Computed values

SrCuZn2 (space group #160) by r2SCAN meta-GGA => visible light transmission (VLT) through a 10 nm film 48 %, hyperbolic window width 0.00 eV, average interband ε₂ between 800 and 2500 nm 21
CuTe (space group P4/nmm) by r2SCAN+rVV10 => visible light transmission (VLT) through a 10 nm film 78 %, hyperbolic window width 0.03 eV, average interband ε₂ between 800 and 2500 nm 20
Ba3Au2 (space group #166) by r2SCAN+rVV10 => visible light transmission (VLT) through a 10 nm film 54 %, hyperbolic window width 0.00 eV, average interband ε₂ between 800 and 2500 nm 25
CaPd2Sb2 (space group #129) by r2SCAN meta-GGA => visible light transmission (VLT) through a 10 nm film 56 %, hyperbolic window width 0.00 eV, average interband ε₂ between 800 and 2500 nm 38
Sc5ZrPt6 (space group #71) by r2SCAN meta-GGA => visible light transmission (VLT) through a 10 nm film 55 %, hyperbolic window width 0.00 eV, average interband ε₂ between 800 and 2500 nm 11
ScZr2TiN4 (space group P2/m) by r2SCAN meta-GGA => visible light transmission (VLT) through a 10 nm film 77 %, hyperbolic window width 0.00 eV, average interband ε₂ between 800 and 2500 nm 12
SrLaY2Se4 (space group #10) by r2SCAN+rVV10 => visible light transmission (VLT) through a 10 nm film 80 %, hyperbolic window width 0.00 eV, average interband ε₂ between 800 and 2500 nm 7.5
SrCa2Ag2 (space group #139) by r2SCAN meta-GGA => visible light transmission (VLT) through a 10 nm film 53 %, hyperbolic window width 0.00 eV, average interband ε₂ between 800 and 2500 nm 33